With PET-MAD-S 1.6 (machine-learned potential), we obtain for Cd3Zn2S2Se3 (R3m) an elastic constant C44 of 17.63 GPa, a Poisson's ratio (Hill average) of 0.340, a longitudinal speed of sound in a polycrystal of 4.023 km/s, a transverse speed of sound in a polycrystal of 1.980 km/s and an elastic Debye temperature of 226.6 K.
Calculations on SrPt3Ga4 (P4/mmm) with PET-OMat-S (machine-learned potential) yield an elastic constant C44 of 27.91 GPa and a Poisson's ratio (Hill average) of 0.393.
With SOGGA11, we obtain for Cs5AuAs2 (R-3m) an elastic constant C44 of 2.42 GPa, a Poisson's ratio (Hill average) of 0.409, a longitudinal speed of sound in a polycrystal of 1.545 km/s, a transverse speed of sound in a polycrystal of 0.607 km/s and an elastic Debye temperature of 55.11 K.
Calculations on Hf2Ta2NbC5 (I4/mmm) with SevenNet-l3i5 (machine-learned potential) yield an elastic constant C44 of 135.6 GPa, a Poisson's ratio (Hill average) of 0.253, a longitudinal speed of sound in a polycrystal of 6.371 km/s, a transverse speed of sound in a polycrystal of 3.664 km/s and an elastic Debye temperature of 532.2 K.
Calculations on IrIn2O6 (P42/mnm) with GGA-PBEsol (remark: doubtful) yield an elastic constant C44 of 66.22 GPa and a Poisson's ratio (Hill average) of 0.375.
Experimentally, HfO2 (phase not stated) has a Poisson's ratio of 0.2. With r²SCAN, we obtain for HfO2 (P42/nmc) an elastic constant C44 of 20.89 GPa and a Poisson's ratio (Hill average) of 0.349.
With MACE-MPA-0 (machine-learned potential), we obtain for LaPd4In2 (I4/mmm) an elastic constant C44 of 28.89 GPa, a Poisson's ratio (Hill average) of 0.345, a longitudinal speed of sound in a polycrystal of 3.860 km/s, a transverse speed of sound in a polycrystal of 1.876 km/s and an elastic Debye temperature of 231.5 K.
Calculations on MgHgZn2Te4 (I-4) with PET-MAD-S 1.6+D3(BJ) (machine-learned potential) yield an elastic constant C44 of 24.49 GPa, a Poisson's ratio (Hill average) of 0.326, a longitudinal speed of sound in a polycrystal of 3.407 km/s, a transverse speed of sound in a polycrystal of 1.732 km/s and an elastic Debye temperature of 184.4 K.